## Ba4Sr12LaAsS16 (P-1)
HSE06 results
computed energy gap: 2.14 eV